DFT results

* PdNi (No. 164), (0001) in-plane biaxial strain of -3%: DFT (PBEsol) electronic density of states near the Fermi level (within about 0.2 eV) 1.826 states/eV per atom, average Fermi velocity 2.373 10⁵ m/s, spin polarisation near the Fermi level -70.11 %, largest atomic spin magnetic moment 0.776 μ_B, strain-induced change in total energy 25.37 meV atom⁻¹, average in-plane stress (tensile positive) -11.91 GPa
* VW3CN3 (No. 156): WC electronic density of states near the Fermi level (within about 0.2 eV) 0.432 states/eV per atom